According to r2SCAN ΔSCF, the Si_Zr–Mg_Zr center in monoclinic ZrO2 in P2_1/c, monoclinic (charge -2, atom: Mg with 7 O at 2.01 to 2.43 Å and 1 Si at 2.87 Å, part of the defect) (remark: such values missed their lab check, which had only other elements; the frozen core may make Mg's shifts 10 to 20% too large) has a core-level Mg 2p binding-energy shift (relative to Mg on Zr's site at charge -2) of 0.04 eV, an initial-state part of the Mg 2p shift (relative to Mg on Zr's site at charge -2) of 0.05 eV and a final-state (screening) part of the Mg 2p shift (relative to Mg on Zr's site at charge -2) of -0.01 eV. According to HSE06 ΔSCF on r2SCAN geometries, vanadium (V, which isn't a vacancy) on Mg's site in MgO in Fm-3m (charge +3, atom: Mg with 6 O at 2.04 to 2.16 Å, 3.0 Å from the defect) (remark: such values missed their lab check, which had only other elements; the frozen core may make Mg's shifts 10 to 20% too large) has a core-level Mg 2p binding-energy shift (relative to the perfect crystal) of 1.23 eV. At the r2SCAN ΔSCF level, the Mg_C–As_C center in diamond (C) (charge -1, atom: Mg with 9 C at 1.82 to 2.25 Å and 1 As at 2.16 Å, part of the defect) (remark: such values missed their lab check, which had only other elements; one k-point can split like atoms by about 0.3 eV; the frozen core may make Mg's shifts 10 to 20% too large) shows a core-level Mg 2p binding-energy shift (relative to Mg on C's site at charge -2) of 2.64 eV, an initial-state part of the Mg 2p shift (relative to Mg on C's site at charge -2) of 2.58 eV and a final-state (screening) part of the Mg 2p shift (relative to Mg on C's site at charge -2) of 0.06 eV. At the r2SCAN ΔSCF level, Mg on Sc's site next to Mg on Sc's site in cubic Sc2O3 in Ia-3 (charge 0, on the Sc site with 6 O at 2.08 to 2.16 Å and the Sc site with 6 O at 2.12 Å, atom: Mg with 6 O at 2.04 to 2.10 Å, part of the defect) (remark: such values missed their lab check, which had only other elements; the frozen core may make Mg's shifts 10 to 20% too large) shows a core-level Mg 2p binding-energy shift (relative to Mg on Sc's site at charge -1) of 0.21 eV, an initial-state part of the Mg 2p shift (relative to Mg on Sc's site at charge -1) of 0.23 eV and a final-state (screening) part of the Mg 2p shift (relative to Mg on Sc's site at charge -1) of -0.02 eV.